Calculated properties

With r2SCAN+rVV10, we obtain for a cubic ScB$_{12}$(111)/hexagonal Be(0001) stack a work of separation per unit area of 3.85 J m-2, a closest atomic contact across the interface of 1.85 Å and a junction contact potential of 0.13 eV.
Calculations on a cubic YPt$_3$(111)/trigonal SnS$_2$(0001) stack with r2SCAN+rVV10 (remark: this method failed a lab check: work of separation) yield a work of separation per unit area of 1.39 J m-2.
Calculations on the a-ZrO$_2$–crystalline Ti$_3$HfN$_4$ interface with r2SCAN with HSE06 band edges (remark: a learned potential made the glass; doubtful) yield an E$_F$ − E$_v$ at the interface of 4.354 eV.
Calculations on Sn(100)/Ti-terminated Ti$_2$GaC(0001) with r2SCAN+rVV10 yield an interface separation energy of 3.37 J m-2, a metal–substrate work of adhesion W$_a$ (not exceeding 2σ_metal) of 1.19 J m-2, a contact angle θ of 0 deg and an equilibrium interface separation d$_{eq}$ of 2.32 Å.